DFT results

Task: estimate the PET-OMAD-S (machine-learned potential) result for the gallium scandium indium nitride GaSc4InN6 (P3m1).
Answer: VRH shear modulus G 121.9 GPa, Hill-averaged Young's modulus 301.8 GPa, elastic stiffness coefficient c11 370.6 GPa, elastic stiffness coefficient c12 118.3 GPa, elastic stiffness coefficient c13 91.21 GPa and elastic stiffness coefficient c33 385.6 GPa

Task: estimate the PET-OMat-S (machine-learned potential) result for Hf2MnRu (Fm-3m).
Answer: VRH shear modulus G 67.48 GPa, Hill-averaged Young's modulus 178.6 GPa, elastic stiffness coefficient c11 294.7 GPa, elastic stiffness coefficient c12 104.8 GPa, elastic stiffness coefficient c44 53.55 GPa and Poisson's ratio from the Hill-averaged bulk and shear moduli 0.323

Task: estimate the SevenNet-l3i5 (machine-learned potential) result for Li2AlF6 (P-3m1).
Answer: VRH shear modulus G 7.07 GPa, Hill-averaged Young's modulus 19.48 GPa, elastic stiffness coefficient c11 79.95 GPa, elastic stiffness coefficient c12 43.04 GPa, elastic stiffness coefficient c13 10.55 GPa and elastic stiffness coefficient c33 20.10 GPa

Q: What does SevenNet-l3i5 (machine-learned potential) give for CsKRbBiF6 (R3)?
A: The VRH shear modulus G is 11.17 GPa, the Hill-averaged Young's modulus is 29.10 GPa, the elastic stiffness coefficient c11 is 45.33 GPa, the elastic stiffness coefficient c12 is 22.20 GPa, the elastic stiffness coefficient c13 is 16.53 GPa and the elastic stiffness coefficient c33 is 28.76 GPa.

Task: estimate the PET-MAD-S 1.6 (machine-learned potential) result for ZnSc2Zr intermetallic (P4/mmm).
Answer: VRH shear modulus G 34.87 GPa, Hill-averaged Young's modulus 88.83 GPa, elastic stiffness coefficient c11 109.1 GPa, elastic stiffness coefficient c12 43.14 GPa, elastic stiffness coefficient c13 48.94 GPa and elastic stiffness coefficient c33 89.59 GPa

Task: estimate the PBEsol result for In3As2Sb (Pmn2_1).
Answer: VRH shear modulus G 24.12 GPa, Hill-averaged Young's modulus 62.43 GPa, Poisson's ratio from the Hill-averaged bulk and shear moduli 0.294, theoretical Vickers hardness (H_v, empirical model) 3.643 GPa, longitudinal wave velocity of the polycrystalline aggregate 3.828 km s⁻¹ and polycrystalline shear wave velocity 2.068 km s⁻¹

Q: What does PET-OMAD-S (machine-learned potential) give for Ga3AlPBi3 (Pmm2)?
A: The VRH shear modulus G is 21.67 GPa, the Hill-averaged Young's modulus is 56.43 GPa, the Poisson's ratio from the Hill-averaged bulk and shear moduli is 0.302, the longitudinal wave velocity of the polycrystalline aggregate is 3.417 km s⁻¹, the polycrystalline shear wave velocity is 1.821 km s⁻¹ and the elastic-constant Debye temperature T_D is 198.5 K.

Q: What does PET-OMAD-S+D3(BJ) (machine-learned potential) give for TaSe2H (R3m)?
A: The VRH shear modulus G is 34.05 GPa, the Hill-averaged Young's modulus is 86.07 GPa, the elastic stiffness coefficient c11 is 200.4 GPa, the elastic stiffness coefficient c12 is 56.49 GPa, the elastic stiffness coefficient c13 is 23.96 GPa and the elastic stiffness coefficient c33 is 54.71 GPa.

Task: estimate the PET-OMAD-S (machine-learned potential) result for ZrAl2Ga intermetallic (I4/mmm).
Answer: VRH shear modulus G 74.70 GPa, Hill-averaged Young's modulus 179.3 GPa, elastic stiffness coefficient c11 184.4 GPa, elastic stiffness coefficient c12 98.17 GPa, elastic stiffness coefficient c13 38.12 GPa and elastic stiffness coefficient c33 187.0 GPa

Q: What does PET-MAD-S 1.6 (machine-learned potential) give for ordered Lu2S2Te0.5Se0.5 (C2/m)?
A: The VRH shear modulus G is 30.65 GPa, the Hill-averaged Young's modulus is 77.18 GPa, the Poisson's ratio from the Hill-averaged bulk and shear moduli is 0.259, the longitudinal wave velocity of the polycrystalline aggregate is 3.833 km s⁻¹, the polycrystalline shear wave velocity is 2.185 km s⁻¹ and the elastic-constant Debye temperature T_D is 241.7 K.

Q: What does PET-MAD-S 1.6 (machine-learned potential) give for the lead titanium fluoride PbTiF6 (Fm-3m)?
A: The VRH shear modulus G is 15.38 GPa, the Hill-averaged Young's modulus is 42.03 GPa, the elastic stiffness coefficient c11 is 129.9 GPa, the elastic stiffness coefficient c12 is 13.83 GPa, the elastic stiffness coefficient c44 is 3.43 GPa and the Poisson's ratio from the Hill-averaged bulk and shear moduli is 0.367.

Q: What does PET-MAD-S 1.6 (machine-learned potential) give for Ra2ZnTeO6 (Fm-3m)?
A: The VRH shear modulus G is 58.45 GPa, the Hill-averaged Young's modulus is 148.8 GPa, the elastic stiffness coefficient c11 is 149.7 GPa, the elastic stiffness coefficient c12 is 89.27 GPa, the elastic stiffness coefficient c44 is 90.69 GPa and the Poisson's ratio from the Hill-averaged bulk and shear moduli is 0.273.

Task: estimate the SevenNet-l3i5 (machine-learned potential) result for BiSO3F (P2_1/m).
Answer: VRH shear modulus G 14.55 GPa, Hill-averaged Young's modulus 39.52 GPa, Poisson's ratio from the Hill-averaged bulk and shear moduli 0.358, longitudinal wave velocity of the polycrystalline aggregate 3.735 km s⁻¹, polycrystalline shear wave velocity 1.754 km s⁻¹ and elastic-constant Debye temperature T_D 224.2 K

Q: What does PET-OMAD-S (machine-learned potential) give for Pt2Ag3Au3 intermetallic (Fmmm)?
A: The VRH shear modulus G is 40.34 GPa, the Hill-averaged Young's modulus is 111.8 GPa, the highest Gamma-point phonon wavenumber of the calculated cell is 185.8 cm^-1, the Poisson's ratio from the Hill-averaged bulk and shear moduli is 0.386, the longitudinal wave velocity of the polycrystalline aggregate is 3.599 km s⁻¹ and the polycrystalline shear wave velocity is 1.554 km s⁻¹.

Task: estimate the rVV10 result for BeZnBr4 (I222).
Answer: VRH shear modulus G 5.84 GPa, Hill-averaged Young's modulus 15.27 GPa, highest Gamma-point phonon wavenumber of the calculated cell 461.6 cm^-1 and Poisson's ratio from the Hill-averaged bulk and shear moduli 0.307

Q: What does WC give for MgInBi intermetallic (F-43m)?
A: The VRH shear modulus G is 12.28 GPa, the Hill-averaged Young's modulus is 33.42 GPa, the elastic stiffness coefficient c11 is 66.75 GPa, the elastic stiffness coefficient c12 is 26.86 GPa, the elastic stiffness coefficient c44 is 8.78 GPa and the Poisson's ratio from the Hill-averaged bulk and shear moduli is 0.361.

Task: estimate the PBEsol result for La3LuS4TeSe (P1).
Answer: VRH shear modulus G 15.33 GPa, Hill-averaged Young's modulus 41.02 GPa, highest Gamma-point phonon wavenumber of the calculated cell 302.5 cm^-1, Lu4S4TeSe–La4S4TeSe mixing energy (C2/m endmembers as reference) 20.41 meV/atom, Poisson's ratio from the Hill-averaged bulk and shear moduli 0.338 and longitudinal wave velocity of the polycrystalline aggregate 3.583 km s⁻¹

Q: What does MACE-MPA-0 (machine-learned potential) give for Sr2SiO4 (P21/m)?
A: The VRH shear modulus G is 21.49 GPa, the Hill-averaged Young's modulus is 57.42 GPa, the Poisson's ratio from the Hill-averaged bulk and shear moduli is 0.336, the longitudinal wave velocity of the polycrystalline aggregate is 4.611 km s⁻¹, the polycrystalline shear wave velocity is 2.292 km s⁻¹ and the elastic-constant Debye temperature T_D is 307.1 K.

Task: estimate the PBEsol result for Sr4Zr3PbO12 (P-1).
Answer: VRH shear modulus G 78.65 GPa, Hill-averaged Young's modulus 200.8 GPa, highest Gamma-point phonon wavenumber of the calculated cell 749.7 cm^-1, SrZrO3–SrPbO3 mixing energy (Pnma endmembers as reference) 1.389 meV/atom, Poisson's ratio from the Hill-averaged bulk and shear moduli 0.277 and longitudinal wave velocity of the polycrystalline aggregate 6.448 km s⁻¹

Task: estimate the PET-OMat-S+D3(BJ) (machine-learned potential) result for the copper zinc aluminum selenide CuZnAlSe3 (Cm).
Answer: VRH shear modulus G 26.97 GPa, Hill-averaged Young's modulus 71.42 GPa, Poisson's ratio from the Hill-averaged bulk and shear moduli 0.324, longitudinal wave velocity of the polycrystalline aggregate 4.558 km s⁻¹, polycrystalline shear wave velocity 2.325 km s⁻¹ and elastic-constant Debye temperature T_D 277.7 K

Task: estimate the PET-OMat-S (machine-learned potential) result for Cd2HgSeTe2 (Cm).
Answer: VRH shear modulus G 13.75 GPa, Hill-averaged Young's modulus 36.63 GPa, Poisson's ratio from the Hill-averaged bulk and shear moduli 0.332, longitudinal wave velocity of the polycrystalline aggregate 2.988 km s⁻¹, polycrystalline shear wave velocity 1.498 km s⁻¹ and elastic-constant Debye temperature T_D 153.9 K

Q: What does SevenNet-0 (machine-learned potential) give for PtGaSi (P4/nmm) (remark: doubtful: it relaxed to a cell whose proportions differ from the given one's by over 8%)?
A: The VRH shear modulus G is 21.81 GPa, the Hill-averaged Young's modulus is 62.02 GPa, the elastic stiffness coefficient c11 is 168.4 GPa, the elastic stiffness coefficient c12 is 108.4 GPa, the elastic stiffness coefficient c13 is 118.5 GPa and the elastic stiffness coefficient c33 is 161.4 GPa.

Task: estimate the PET-OMat-S+D3(BJ) (machine-learned potential) result for ordered Ga0.2Al0.8N (I4/m).
Answer: VRH shear modulus G 190.9 GPa, Hill-averaged Young's modulus 457.8 GPa, elastic stiffness coefficient c11 464.6 GPa, elastic stiffness coefficient c12 122.7 GPa, elastic stiffness coefficient c13 171.2 GPa and elastic stiffness coefficient c33 419.7 GPa

Task: estimate the SevenNet-l3i5 (machine-learned potential) result for Na4Br2IClF4 (Amm2).
Answer: VRH shear modulus G 7.99 GPa, Hill-averaged Young's modulus 20.76 GPa, Poisson's ratio from the Hill-averaged bulk and shear moduli 0.299, longitudinal wave velocity of the polycrystalline aggregate 2.940 km s⁻¹, polycrystalline shear wave velocity 1.573 km s⁻¹ and elastic-constant Debye temperature T_D 189.6 K

Q: What does PET-MAD-S 1.6 (machine-learned potential) give for NbVW intermetallic (Imma)?
A: The VRH shear modulus G is 81.12 GPa, the Hill-averaged Young's modulus is 212.2 GPa, the Poisson's ratio from the Hill-averaged bulk and shear moduli is 0.307, the longitudinal wave velocity of the polycrystalline aggregate is 5.125 km s⁻¹, the polycrystalline shear wave velocity is 2.702 km s⁻¹ and the elastic-constant Debye temperature T_D is 354.6 K.

Q: What does MACE-MPA-0 (machine-learned potential) give for the cesium cadmium oxide Cs2CdO2 (I4/mmm)?
A: The VRH shear modulus G is 5.98 GPa, the Hill-averaged Young's modulus is 16.05 GPa, the elastic stiffness coefficient c11 is 20.01 GPa, the elastic stiffness coefficient c12 is 8.53 GPa, the elastic stiffness coefficient c13 is 17.31 GPa and the elastic stiffness coefficient c33 is 53.40 GPa.

Q: What does PET-OMat-S (machine-learned potential) give for PtAl4Sn intermetallic (P4/mmm)?
A: The VRH shear modulus G is 14.74 GPa, the Hill-averaged Young's modulus is 41.58 GPa, the elastic stiffness coefficient c11 is 120.0 GPa, the elastic stiffness coefficient c12 is 55.46 GPa, the elastic stiffness coefficient c13 is 64.75 GPa and the elastic stiffness coefficient c33 is 91.81 GPa.

Task: estimate the SevenNet-l3i5 (machine-learned potential) result for ordered SnS0.2Se0.8 (I4/mmm).
Answer: VRH shear modulus G 20.71 GPa, Hill-averaged Young's modulus 54.58 GPa, elastic stiffness coefficient c11 77.67 GPa, elastic stiffness coefficient c12 53.53 GPa, elastic stiffness coefficient c13 18.34 GPa and elastic stiffness coefficient c33 112.4 GPa

Task: estimate the PBEsol result for CsHgInI6 (P312).
Answer: VRH shear modulus G 3.03 GPa, Hill-averaged Young's modulus 8.29 GPa, elastic stiffness coefficient c11 18.14 GPa, elastic stiffness coefficient c12 10.29 GPa and elastic stiffness coefficient c13 7.82 GPa

Task: estimate the PBEsol result for Cu2O3 (Fdd2).
Answer: VRH shear modulus G 48.46 GPa, Hill-averaged Young's modulus 126.8 GPa, Poisson's ratio from the Hill-averaged bulk and shear moduli 0.308, longitudinal wave velocity of the polycrystalline aggregate 5.409 km s⁻¹ and polycrystalline shear wave velocity 2.850 km s⁻¹

Q: What does r2SCAN give for GdOH (P4/nmm)?
A: The VRH shear modulus G is 90.62 GPa, the Hill-averaged Young's modulus is 223.5 GPa, the elastic stiffness coefficient c11 is 297.9 GPa, the elastic stiffness coefficient c12 is 58.26 GPa, the elastic stiffness coefficient c13 is 79.37 GPa and the elastic stiffness coefficient c33 is 231.4 GPa.

Task: estimate the PBEsol result for the gallium aluminum antimonide Ga6AlSb7 (I-4m2).
Answer: VRH shear modulus G 31.02 GPa, Hill-averaged Young's modulus 77.61 GPa, elastic stiffness coefficient c11 98.57 GPa, elastic stiffness coefficient c12 19.51 GPa and elastic stiffness coefficient c13 37.51 GPa